Relaxed structures from a DFT study of an ordered monolayer of the phosphonic acid C4H11O3P (R-PO(OH)2 → RPO3* + H2, R = butyl) on bare Au(111)

They can include metastable forms, forms that only their symmetry keeps from distorting, and reference structures, such as a clean host or a free molecule. Many lattices were held, and may come from another functional. Learned potentials proposed many of the starting structures, and made any amorphous part.

A slab (12 Au, 4 C, 9 H, 3 O and 1 P atoms), relaxed in rev-vdW-DF2 with the first 6 atoms held:
29
Lattice="0 5.0219 0 -4.3491 -2.5109 0 0 0 36" pbc="T T F"
Au -1.45 -0.837 1
Au -2.899 1.674 1
Au 0 1.674 1
Au -2.899 -1.674 3.367
Au -1.45 0.837 3.367
Au 0 3.348 3.367
Au -2.887 -0.013 5.755
Au -4.347 2.502 5.759
Au -1.438 2.509 5.76
Au -0.005 1.633 8.099
Au -2.872 1.688 8.081
Au -1.391 4.145 8.135
O -4.18 -0.758 10.222
O -2.901 1.481 10.196
O -1.602 -0.746 10.274
P -2.902 0.001 10.672
C -2.985 0.087 12.476
H -1.797 1.889 12.577
H -3.976 0.529 12.685
H -2.996 -0.949 12.858
H -0.9 0.422 12.97
C -1.874 0.925 13.113
C -2.14 1.168 14.602
H -3.127 1.655 14.714
H -0.986 3.009 14.788
H -2.222 0.197 15.126
H -0.079 1.54 15.208
C -1.068 2.022 15.273
H -1.291 2.189 16.338

A slab (12 Au, 4 C, 9 H, 3 O and 1 P atoms), relaxed in rev-vdW-DF2 with the first 6 atoms held:
29
Lattice="0 5.0219 0 -4.3491 -2.5109 0 0 0 36" pbc="T T F"
Au -1.45 -0.837 1
Au -2.899 1.674 1
Au 0 1.674 1
Au -2.899 -1.674 3.367
Au -1.45 0.837 3.367
Au 0 3.348 3.367
Au -2.886 -0.002 5.761
Au -0.003 0.005 5.758
Au -1.454 2.516 5.758
Au -1.492 -0.805 8.134
Au -0.003 1.638 8.086
Au -2.863 1.706 8.092
O -4.321 -0.655 10.197
O -3.049 1.587 10.209
O -1.275 4.079 10.27
P -4.321 0.826 10.672
H -2.089 0.633 12.492
C -4.253 0.736 12.489
H -0.162 2.204 12.732
H -0.709 3.887 12.887
H -2.736 2.202 12.966
C -2.892 1.114 13.081
H -2.912 -0.39 14.631
C -2.786 0.706 14.553
H -0.608 0.681 14.652
H -3.626 1.147 15.122
C -1.463 1.116 15.196
H -1.336 2.211 15.186
H -1.399 0.779 16.243

A slab (12 Au, 4 C, 9 H, 3 O and 1 P atoms), relaxed in rev-vdW-DF2 with the first 6 atoms held:
29
Lattice="0 5.0219 0 -4.3491 -2.5109 0 0 0 36" pbc="T T F"
Au -1.45 -0.837 1
Au -2.899 1.674 1
Au 0 1.674 1
Au -2.899 -1.674 3.367
Au -1.45 0.837 3.367
Au 0 3.348 3.367
Au -2.894 -0.002 5.757
Au -1.463 2.526 5.763
Au -0.001 5.001 5.758
Au -4.329 -0.838 8.036
Au -2.959 1.673 8.123
Au -1.47 4.117 8.166
O -0.13 1.596 10.128
O -1.432 -0.621 10.315
O -2.71 1.617 10.253
P -1.407 0.887 10.673
C -1.194 1.122 12.454
H -0.934 2.192 12.512
H -0.287 0.553 12.715
H -3.315 1.061 12.943
H -2.649 -1.315 12.986
C -2.347 0.782 13.4
C -2.378 -0.678 13.846
H -1.356 4.04 14.145
H -2.233 1.415 14.3
H -4.336 -0.501 14.8
C -3.33 -0.89 15.024
H -3.436 -1.954 15.289
H -2.965 -0.357 15.917

A slab (28 Au, 8 C, 18 H, 6 O and 2 P atoms), relaxed in rev-vdW-DF2 with the first 14 atoms held:
62
Lattice="-2.8994 10.0437 0 -4.3491 -2.5109 0 0 0 36" pbc="T T F"
Au -4.349 -0.837 1
Au -1.45 -0.837 1
Au -2.899 1.674 1
Au -4.349 4.185 1
Au -1.45 4.185 1
Au -5.799 6.696 1
Au -2.899 6.696 1
Au -2.899 -1.674 3.367
Au -4.349 0.837 3.367
Au -1.45 0.837 3.367
Au -5.799 3.348 3.367
Au -2.899 3.348 3.367
Au -4.349 5.859 3.367
Au -2.899 8.37 3.367
Au -2.901 0 5.75
Au -1.48 2.518 5.741
Au -2.907 10.031 5.721
Au -4.369 2.501 5.78
Au -5.799 4.994 5.777
Au -2.917 5.031 5.803
Au -4.346 7.524 5.764
Au -5.827 6.73 8.041
Au -4.402 -0.867 8.103
Au -1.519 -0.829 8.1
Au -2.922 1.601 8.117
Au -1.43 4.138 8.125
Au -4.439 4.186 8.145
Au -2.939 6.608 8.181
O -5.983 6.688 10.146
O -4.207 9.222 10.233
O -2.909 1.747 10.258
O -4.176 4.01 10.254
O -1.59 3.952 10.253
O -2.93 6.968 10.309
P -2.903 3.241 10.696
P -2.912 8.473 10.671
H -3.345 -1.927 12.178
C -2.896 3.257 12.506
C -2.789 8.677 12.466
H -0.711 0.633 12.589
H -1.979 5.213 12.637
H -3.803 2.717 12.832
H -2.021 2.658 12.815
H -3.733 5.237 12.785
H -6.242 5.599 12.773
C -7.009 7.653 12.827
H -3.668 8.203 12.935
C -2.831 4.673 13.088
H -2.752 -0.245 13.906
C -3.732 -2.154 14.29
H -4.441 -0.095 14.43
H -5.707 7.325 14.518
C -3.512 -0.669 14.584
C -2.696 4.654 14.613
H -6.084 4.092 14.811
H -1.798 4.071 14.889
H -0.162 -0.053 14.959
H -3.501 6.648 14.996
H -3.555 4.113 15.053
C -2.6 6.054 15.219
H -3.18 -0.498 15.62
H -2.487 6.014 16.313

A slab (28 Au, 8 C, 18 H, 6 O and 2 P atoms), relaxed in rev-vdW-DF2 with the first 14 atoms held:
62
Lattice="-7.2484 2.5109 0 -5.7987 -5.0219 0 0 0 36" pbc="T T F"
Au -8.698 -3.348 1
Au -5.799 -3.348 1
Au -10.148 -0.837 1
Au -7.248 -0.837 1
Au -4.349 -0.837 1
Au -1.45 -0.837 1
Au -5.799 1.674 1
Au -7.248 -4.185 3.367
Au -11.598 -1.674 3.367
Au -8.698 -1.674 3.367
Au -5.799 -1.674 3.367
Au -2.899 -1.674 3.367
Au -7.248 0.837 3.367
Au -4.349 0.837 3.367
Au -8.69 -0.044 5.749
Au -7.252 2.489 5.732
Au -7.244 -2.552 5.77
Au -4.344 -2.554 5.797
Au -10.143 -2.531 5.757
Au -5.797 -0.058 5.767
Au -2.927 -0.033 5.75
Au -1.419 -0.873 8.017
Au -8.748 -3.443 8.094
Au -5.76 -3.432 8.143
Au -7.268 -0.854 8.126
Au -5.81 1.61 8.131
Au -10.159 -0.962 8.155
Au -4.419 -0.874 8.168
O -1.535 -1.012 10.104
O -8.616 -3.22 10.206
O -6.037 -3.393 10.277
O -7.167 -1.078 10.264
O -4.108 -0.903 10.302
O -10.167 -0.674 10.288
P -7.289 -2.569 10.689
P -2.818 -1.684 10.675
H -0.72 -0.462 12.369
H -7.736 0.319 12.428
C -7.39 -2.605 12.498
C -2.573 -1.58 12.476
H -7.723 -3.621 12.767
H -8.206 -1.913 12.771
H -3.195 -0.741 12.833
H -5.303 -2.973 12.886
H -2.983 -2.504 12.917
H -5.73 -1.259 12.856
C -8.347 1.133 12.854
C -6.078 -2.251 13.199
H -12.162 -2.539 14.282
H -6.01 0.746 14.311
C -8.137 1.221 14.365
C -6.222 -2.264 14.723
C -6.68 1.521 14.717
H -1.545 -0.503 14.784
H -8.458 0.277 14.844
H -6.607 -3.25 15.041
H -6.989 -1.527 15.022
H -4.146 -2.726 15.216
H -4.506 -0.987 15.165
C -4.912 -1.97 15.452
H -6.521 1.571 15.806
H -5.052 -1.967 16.544

A slab (28 Au, 8 C, 18 H, 6 O and 2 P atoms), relaxed in rev-vdW-DF2 with the first 14 atoms held:
62
Lattice="-2.8994 10.0437 0 -4.3491 -2.5109 0 0 0 36" pbc="T T F"
Au -4.349 -0.837 1
Au -1.45 -0.837 1
Au -2.899 1.674 1
Au -4.349 4.185 1
Au -1.45 4.185 1
Au -5.799 6.696 1
Au -2.899 6.696 1
Au -2.899 -1.674 3.367
Au -4.349 0.837 3.367
Au -1.45 0.837 3.367
Au -5.799 3.348 3.367
Au -2.899 3.348 3.367
Au -4.349 5.859 3.367
Au -2.899 8.37 3.367
Au -4.34 2.507 5.745
Au -1.455 2.494 5.749
Au -2.916 5.028 5.738
Au -2.913 -0.004 5.773
Au -5.815 5.022 5.76
Au -7.246 7.526 5.776
Au -4.364 7.535 5.779
Au -4.358 -0.771 8.118
Au -2.949 1.718 8.133
Au -4.352 4.146 8.079
Au -1.471 4.178 8.116
Au -2.941 6.624 8.104
Au -5.862 6.721 8.143
Au -4.369 9.156 8.098
O -4.586 -0.883 10.243
O -1.518 -0.623 10.194
O -4.455 4.179 10.219
O -2.678 6.696 10.22
O -2.807 1.622 10.286
O -5.735 6.43 10.271
P -1.514 0.853 10.682
P -5.739 4.935 10.677
C -1.428 0.743 12.486
C -5.756 4.842 12.484
H -2.169 5.325 12.513
H -2.317 -1.225 12.579
H -4.757 2.926 12.615
H -0.386 0.444 12.697
H -4.9 5.436 12.85
H -2.336 7.853 12.813
H -3.448 0.09 12.913
H -1.57 1.762 12.887
C -5.694 3.39 12.975
C -2.415 -0.254 13.098
C -5.781 3.284 14.498
C -2.167 -0.431 14.599
H -2.198 3.752 14.561
H -4.773 1.358 14.654
H -2.373 6.262 14.847
H -5.948 7.627 14.782
H -4.025 9.276 14.752
H -4.96 3.868 14.955
C -1.365 4.345 14.979
H -2.245 0.551 15.104
H -4.169 -1.09 15.163
C -3.124 -1.423 15.256
H -1.417 4.273 16.077
H -2.904 -1.544 16.328

A slab (16 Au, 4 C, 9 H, 3 O and 1 P atoms), relaxed in rev-vdW-DF2 with the first 8 atoms held:
33
Lattice="-2.8994 5.0219 0 -4.3491 -2.5109 0 0 0 36" pbc="T T F"
Au -4.349 -0.837 1
Au -1.45 -0.837 1
Au -5.799 1.674 1
Au -2.899 1.674 1
Au -2.899 -1.674 3.367
Au -4.349 0.837 3.367
Au -1.45 0.837 3.367
Au -2.899 3.348 3.367
Au -5.783 0.028 5.741
Au -2.861 0.019 5.763
Au -7.238 2.515 5.765
Au -4.349 2.524 5.771
Au -4.32 -0.794 8.116
Au -2.839 1.687 8.07
Au -5.711 1.757 8.117
Au -1.432 -0.753 8.158
O -5.947 1.648 10.25
O -2.795 1.867 10.187
O -4.163 4.07 10.314
P -2.845 3.341 10.697
H -4.559 -0.112 11.287
H -1.016 1.036 12.063
C -4.804 -0.548 12.272
H -2.85 -1.481 12.37
C -2.757 3.165 12.503
H -3.401 2.299 12.722
C -3.5 -0.86 13.003
C -5.685 0.435 13.05
H -3.227 4.053 12.953
H -5.177 1.412 13.103
H -2.944 0.065 13.235
H -3.681 -1.385 13.958
H -5.788 0.084 14.095

A slab (16 Au, 4 C, 9 H, 3 O and 1 P atoms), relaxed in rev-vdW-DF2 with the first 8 atoms held:
33
Lattice="5.7987 0 0 2.8994 5.0219 0 0 0 36" pbc="T T F"
Au 2.899 1.674 1
Au 5.799 1.674 1
Au 4.349 4.185 1
Au 7.248 4.185 1
Au 1.45 0.837 3.367
Au 4.349 0.837 3.367
Au 2.899 3.348 3.367
Au 5.799 3.348 3.367
Au 1.467 2.496 5.743
Au 8.685 5.016 5.742
Au 2.899 0.003 5.785
Au 4.356 2.528 5.752
Au 2.936 1.647 8.141
Au 5.812 1.668 8.105
Au 4.365 4.205 8.131
Au 7.234 4.169 8.1
O 7.237 3.735 10.213
O 3.27 1.911 10.276
O 3.936 4.407 10.251
P 2.874 3.358 10.702
H 5.39 4.755 12.335
C 2.755 3.394 12.506
H 8.003 4.32 12.742
H 2.093 2.547 12.752
H 4.694 2.498 12.943
C 4.063 3.331 13.303
C 4.866 4.637 13.299
H 1.259 0.465 13.368
H 3.791 3.087 14.348
H 3.607 0.556 14.411
H 6.481 3.802 14.513
C 5.843 4.701 14.475
H 5.302 4.757 15.434

A slab (16 Au, 4 C, 9 H, 3 O and 1 P atoms), relaxed in rev-vdW-DF2 with the first 8 atoms held:
33
Lattice="-2.8994 5.0219 0 -4.3491 -2.5109 0 0 0 36" pbc="T T F"
Au -4.349 -0.837 1
Au -1.45 -0.837 1
Au -5.799 1.674 1
Au -2.899 1.674 1
Au -2.899 -1.674 3.367
Au -4.349 0.837 3.367
Au -1.45 0.837 3.367
Au -2.899 3.348 3.367
Au -4.333 -2.49 5.746
Au -4.311 2.528 5.747
Au -5.79 -0.001 5.781
Au -2.902 0.013 5.766
Au -4.334 -0.797 8.122
Au -5.735 1.733 8.118
Au -4.264 4.217 8.062
Au -2.856 1.765 8.166
O -1.561 -0.743 10.176
O -4.134 -0.79 10.268
O -2.914 1.475 10.32
P -2.844 -0.03 10.704
H -7.042 2.55 12.045
H -4.517 2.995 12.303
H -5.611 0.617 12.392
C -2.706 -0.164 12.504
H -1.9 0.535 12.774
H -3.638 0.215 12.949
C -6.503 2.497 13.006
C -5.289 3.425 12.963
C -6.105 1.047 13.278
H -2.628 2.927 13.497
H -4.298 -2.165 13.79
H -4.846 3.482 13.975
H -5.417 0.976 14.14
